Calculated properties

## pyrite-type iridium diselenide
LDA results
remark: doubtful: it includes the strain energy of another functional's geometry
ΔEf: -0.31 eV per atom

## rhombohedral SnZnSe2 [R3m, #160]
PBE+D3(BJ) results
lattice constant a: 3.983 Å
length of lattice vector c: 23.45 Å

## Ga4Se3S [P3m1], Zn substituting for Ga (site 3 of 4), under -2.4% of biaxial strain in the (0001) plane, 1 in 16
PBE+D3(BJ) results
lattice constant a: 3.639 Å
length of lattice vector c: 15.62 Å
average of the 4 shortest interatomic distances from the doping site: 2.411 Å
volume change per atom: -2.543 %

## orthorhombic ordered ZrSi0.5Ge0.5(100) surface [Pmn21, #31], 5.7 Å thick film
PBE results
work function φ: 3.71 eV

## In2SbAs [P-4m2], neutral As vacancy, 32-atom cell
PBEsol results
mean outward relaxation of the nearest neighbours around the defect: -0.414 Å
maximum host-atom displacement: 0.608 Å

## orthorhombic CaPtGa(010) surface [Pnma, #62], 6.6 Å thick film
r²SCAN+SOC results
remark: doubtful
N(E) within ~0.2 eV of EF: 0.460 states/eV per atom

## tetragonal yttrium monophosphide [I4/mmm, #139]
r²SCAN+rVV10 results
N(E) within ~0.4 eV of EF: 0.093 states/eV per atom

## trigonal ScInAlN3(11-20) surface [P3m1, #156], 9.4 Å thick film
PBEsol results
CBM depth below vacuum: 3.84 eV

## trigonal CoNi2Si6(10-10) surface [P-3m1, #164], 6.6 Å thick film
r2SCAN results
work function φ: 4.88 eV

## monoclinic WMo2S3Se3 [Cm, #8], neutral copper interstitial, 27-atom supercell, referenced to the pure elements
PBE+D3(BJ) results
formation energy: 1.70 eV

## trigonal Si2CGe [P3m1, #156], substitutional phosphorus on the carbon site (site 1 of 2), on 1 of 8 sublattice sites
LAK results
N(E) within ~0.4 eV of EF: 0.140 states/eV per atom

## wurtzite aluminum arsenide, substitutional germanium on the aluminum site, on 1 of 24 sublattice sites
PBEsol results
energy of substitution: 1.64 eV